{"compound": "CuPtF6", "space_group": "#2", "method": "DFT (r2SCAN)", "electron effective mass at 9° from [011] [m₀]": 7.1, "electron effective mass at 23° from [11−1] [m₀]": 15, "electron effective mass at 8° from [1−10] [m₀]": 23}
{"compound": "La2GdMg3Pt2Au", "space_group": "Amm2", "method": "DFT (r2SCAN)", "magnitude of CQ(Au) [MHz]": 93.0, "highest Au NQR frequency [MHz]": 46.8}
{"compound": "discandium trisulfide (Sc2S3)", "space_group": "#15", "method": "r²SCAN + SOC", "Seebeck coefficient along the most conductive principal axis at 600 K without doping [μV/K]": -273, "Seebeck coeff. (intrinsic, 3rd most conductive direction, 600 K) [μV/K]": -62}
{"compound": "Cr2WF8", "space_group": "#2", "method": "r²SCAN+U", "RMS atomic displacement (F, a axis, 298 K) [Å]": 0.112, "root-mean-square displacement of fluorine atoms along b at 298 K [Å]": 0.146, "rms displacement of F along c at 298 K [Å]": 0.133}
{"compound": "a-Sb8Se10Te82", "method": "DFT (r2SCAN)", "low-frequency dielectric constant": 27.103}
{"compound": "Y4IrTeSe2", "space_group": "P2/m", "system": "193Ir Mössbauer spectrum", "method": "r²SCAN+rVV10", "QS(Ir) [mm/s]": -0.92, "principal EFG component Vzz at the Ir site [×10²¹ V/m²]": -5.60, "asymmetry parameter of the electric field gradient at Ir": 0.64}
{"compound": "Sc2MgIr4Ga", "space_group": "#123", "system": "193Ir Mössbauer spectrum", "method": "DFT (r2SCAN)", "QS(Ir) [mm/s]": 0.42, "principal EFG component Vzz at the Ir site [×10²¹ V/m²]": 2.59, "asymmetry parameter of the electric field gradient at Ir": 0.51}
{"compound": "Ag5(PO4)Se", "space_group": "#129", "system": "Cl_O defect, at the chemical potential limit most favorable to the defect", "method": "r²SCAN with HSE06 band edges", "remark": "further charges may be stable", "formation energy at the VBM for charge state +1 [eV]": 0.72}
{"compound": "cubic Si(111)/rhombohedral CrGeTe3(0001) stack", "method": "r²SCAN+rVV10 with HSE06 band edges", "valence band offset (Si relative to CrGeTe3) [eV]": -0.72, "conduction band offset (Si relative to CrGeTe3) [eV]": -0.16}
{"compound": "Ta6FeGa2", "space_group": "#189", "method": "DFT (r2SCAN)", "total magnon bandwidth W_mag [meV]": 382}
{"compound": "Mg3Si9B36C", "space_group": "R3m", "system": "at 300 K", "method": "DFT (r2SCAN)", "50% thermal conductivity accumulation frequency [1/cm]": 269}
{"compound": "Nb2PtAu2", "space_group": "#71", "system": "197Au Mössbauer spectrum", "method": "DFT (r2SCAN)", "QS(Au) [mm/s]": -0.37, "principal EFG component Vzz at the Au site [×10²¹ V/m²]": -3.25, "asymmetry parameter of the electric field gradient at Au": 0.61}
{"compound": "HgSn4Se8", "space_group": "R-3m", "method": "r²SCAN+rVV10", "principal EFG component Vzz at the Hg site [×10²¹ V/m²]": -4.37, "asymmetry parameter of the electric field gradient at Hg": 0.00, "magnitude of CQ(Hg) [MHz]": 40.9, "highest Hg NQR frequency [MHz]": 20.4}
{"compound": "Sc2CoP", "space_group": "#38", "method": "r²SCAN + SOC", "orbital moment per Co atom (M ∥ c) [Bohr magnetons]": 0.057}
{"compound": "La2Ir2Cu", "space_group": "C2/c", "system": "193Ir Mössbauer spectrum", "method": "DFT (r2SCAN)", "QS(Ir) [mm/s]": -6.52, "principal EFG component Vzz at the Ir site [×10²¹ V/m²]": -38.2, "asymmetry parameter of the electric field gradient at Ir": 0.82}
{"compound": "MgP2", "space_group": "P43212", "method": "DFT (r2SCAN)", "conduction-band polaron mass [m₀]": 1.2}
{"compound": "BaHgO2", "space_group": "#166", "method": "DFT (r2SCAN)", "principal EFG component Vzz at the Hg site [×10²¹ V/m²]": -78.4, "asymmetry parameter of the electric field gradient at Hg": 0.00}
{"compound": "interface between NiAl(110) and LaScO3(010)", "method": "r²SCAN+rVV10", "interfacial spacing d [Å]": 1.96}
{"compound": "Pt12AuIn3", "space_group": "#123", "system": "197Au Mössbauer spectrum", "method": "DFT (r2SCAN)", "QS(Au) [mm/s]": 0.03}
{"compound": "ordered In0.75Al0.25", "space_group": "#123", "method": "DFT (r2SCAN)", "E_hull [meV/atom]": 122}
{"compound": "Ca2CuAu6", "space_group": "#164", "method": "DFT (r2SCAN)", "principal EFG component Vzz at the Au site [×10²¹ V/m²]": -18.2, "asymmetry parameter of the electric field gradient at Au": 0.39, "magnitude of CQ(Au) [MHz]": 241, "highest Au NQR frequency [MHz]": 123}
{"compound": "VPt", "space_group": "P4/mmm", "method": "r²SCAN + SOC", "anisotropy constant K [MJ/m³]": -1.79, "magneto-crystalline anisotropy energy E_MCA [meV per magnetic atom]": -0.32}
{"compound": "Mg3Au", "space_group": "#165", "method": "DFT (r2SCAN)", "position of the lowest plasmon resonance [eV]": 9.98}
{"compound": "HfTi2Bi", "space_group": "#123", "method": "r²SCAN + SOC", "anisotropy constant K [MJ/m³]": -1.17, "magneto-crystalline anisotropy energy E_MCA [meV per magnetic atom]": -0.29}
{"compound": "Sc2RhIrAl4", "space_group": "#38", "method": "DFT (r2SCAN)", "principal EFG component Vzz at the Ir site [×10²¹ V/m²]": -10.1, "asymmetry parameter of the electric field gradient at Ir": 0.04, "magnitude of CQ(Ir) [MHz]": 199, "highest Ir NQR frequency [MHz]": 99.7}
{"compound": "Mg2IrP", "space_group": "#38", "system": "193Ir Mössbauer spectrum", "method": "DFT (r2SCAN)", "QS(Ir) [mm/s]": -2.75, "principal EFG component Vzz at the Ir site [×10²¹ V/m²]": -16.9, "asymmetry parameter of the electric field gradient at Ir": 0.59}
{"compound": "NaAuGeTe3", "space_group": "#11", "system": "197Au Mössbauer spectrum", "method": "r²SCAN+rVV10", "QS(Au) [mm/s]": 2.86, "principal EFG component Vzz at the Au site [×10²¹ V/m²]": 26.7, "asymmetry parameter of the electric field gradient at Au": 0.25}
{"compound": "L10 MnGa", "method": "r²SCAN + SOC", "anisotropy constant K [MJ/m³]": -0.58, "magneto-crystalline anisotropy energy E_MCA [meV per magnetic atom]": -0.10, "lab value": "MnGa (L1_0, P4/mmm): magnetic anisotropy constant = 2.17 MJ/m³ (perpendicular anisotropy, highest reported value)"}
{"compound": "NiPdP", "space_group": "P-62m", "method": "DFT (r2SCAN)", "real part of the dielectric function at 633 nm": 0.21}
{"compound": "Cu2AuInS4", "space_group": "#121", "method": "DFT (r2SCAN)", "rms displacement of Cu along c at 298 K [Å]": 0.138, "√⟨u_⊥c²⟩ of Cu at 298 K [Å]": 0.123, "rms displacement of Au along c at 298 K [Å]": 0.122, "√⟨u_⊥c²⟩ of Au at 298 K [Å]": 0.217, "rms displacement of In along c at 298 K [Å]": 0.114, "√⟨u_⊥c²⟩ of In at 298 K [Å]": 0.122}
{"compound": "K(O2)4", "space_group": "#1", "method": "r²SCAN + SOC", "anisotropy constant K [MJ/m³]": 0.010, "magneto-crystalline anisotropy energy E_MCA [meV per magnetic atom]": 0.0011}
{"compound": "CaTiVIr2", "space_group": "#119", "method": "DFT (r2SCAN)", "principal EFG component Vzz at the Ir site [×10²¹ V/m²]": -28.0, "asymmetry parameter of the electric field gradient at Ir": 0.24, "magnitude of CQ(Ir) [MHz]": 552, "highest Ir NQR frequency [MHz]": 279}